Crystal & Symmetry & Case & Theory & Remark & Hole mass (harmonic mean over directions) [m_e] \\
\hline
SnSi2O6 & C2 & - & GGA-PBEsol & doubtful & 3.040 \\
LiAg7O4 & R-3m & - & r²SCAN & - & 0.542 \\
InGa2Al5N8 & P-42m & - & GGA-PBE & doubtful & 0.559 \\
InBiSb4Se6Te3 & - & two-dimensional structure, under an in-plane biaxial strain of +2.4% & r2SCAN+D4 & - & 0.653 \\